First-principles data

compound, symmetry, method, result
Mg2 Pd1 Pt6, P42/mnm, r²SCAN, ε2 at 0.5 eV excluding the intraband (Drude) term 89; ε2 at 0.75 eV excluding the intraband (Drude) term 67; ε2 at 1 eV excluding the intraband (Drude) term 58; ε2 at 1.25 eV excluding the intraband (Drude) term 51; ε2 at 1.5 eV excluding the intraband (Drude) term 44; ε2 at 2 eV excluding the intraband (Drude) term 31
Co1 Ga2 Sc5, Pbam, r²SCAN, mean atomic volume 19 A^3/atom
Li3Ni2RuO6, C2/m, r²SCAN+U, maximum spin moment within an atomic sphere 1.64 μ_B
CaLaGa2, P4/mmm, r²SCAN, mean atomic volume 26 A^3/atom